Calculated properties

According to WC, hexagonal SnAs (P6_3/mmc, #194) (remark: doubtful) has a ⟨v_F⟩ of 9.056 10⁵ m/s.

According to HSE06, monoclinic InLa2NaTe4 (P2/m, #10) has a calculated energy band gap of 0.89 eV.

According to r2SCAN+SOC, MoCuAl4 (P4/mmm) has an average volume per atom of 17.0 Å³/atom.

At the PBEsol level, rhombohedral Ga2GeS (R-3m, #166) shows a formation enthalpy of -0.15 eV per atom.

At the r2SCAN level, Hf5Pt3 (P-4m2) (remark: without LO-TO splitting) shows a highest Γ-point phonon frequency of 231 cm⁻¹.

At the LDA level, Hf4AuGaN2 (P-6m2) shows a D(E) averaged from about 0.2 eV below to about 0.2 eV above E_F of 0.380 states/eV per atom.

According to SevenNet-0 (machine-learned potential), Pd5In2Cu (I4/mmm) has an average volume per atom of 16.2 Å³/atom.

According to r2SCAN, orthorhombic SiSeS (I2_12_12_1, #24) has an average distance d_avg from Se to the 2 nearest atoms of 2.279 angstrom.

At the MS0 level, cubic InLa7 (Fm-3m, #225) (+3% [110] uniaxial strain) shows an average volume per atom of 33.7 Å³/atom.

At the PBEsol level, La3C2 (P-3m1) shows a lowest zone-center optical phonon frequency (negative if imaginary) of 53.09 cm⁻¹, a phonon contribution to the basal-plane electrical resistivity at room temperature of 101.7 μΩ cm, a c-axis resistivity due to electron-phonon scattering at room temperature of 298.9 μΩ cm, an electron-phonon mass enhancement parameter λ of 0.685 and an electronic MFP λ_e (T = 300 K) of 2.719 nm.

At the r2SCANh level, rhombohedral Al2In2As3Sb (R3m, #160) shows a calculated smallest valence-to-conduction band gap at the same k-point of 0.399 eV.

At the r2SCAN level, rhombohedral AgBa2RbBr6 (R3, #146) shows a formation enthalpy of -2.04 eV per atom.